Q: What does r2SCAN+rVV10 give for the band of the bend of CH bonded to two C and O (2 modes per cell) at the reacting site after the step O-HfCl3* + iPrOH → O-HfCl2(OiPr)* + HCl (earlier: HfCl4 binds at O-H and loses Cl as HCl) on SiO$_{2}$(101) (α-cristobalite, 4.9 single silanols/nm²) (1.6 nm² cell) (remark: not checked against measurements; the product may have lower forms)?
A: The infrared intensity per cell for polarization perpendicular to the surface is 0.7 km/mol.